{"compound": "Hf₁₀In₃Sb₃", "space_group": "P6̄2m", "system": "Sn substitutional on In (Sn_In), on 1 of 6 sublattice sites", "method": "GGA-PBEsol", "substitutional energy [eV]": -0.6}
{"compound": "antiperovskite Ca₃SnO", "space_group": "Pm3̄m", "system": "Te substitutional on Sn (Te_Sn), on 1 of 7 sublattice sites", "method": "GGA-PBEsol", "substitutional energy [eV]": 0.2}
{"compound": "rock-salt CaO", "space_group": "Fm-3m", "system": "H substituting for O, 1 in 27", "method": "LDA", "remark": "doubtful: it includes the strain energy of another functional's geometry", "substitutional energy [eV]": 6.3}
{"compound": "GeSiO₄", "space_group": "Pmmm", "system": "Cl substitutional on O (Cl_O) (next to 3 Ge), on 1 of 32 sublattice sites", "method": "mBEEF", "remark": "doubtful: it includes the strain energy of another functional's geometry", "substitutional energy [eV]": 7.7}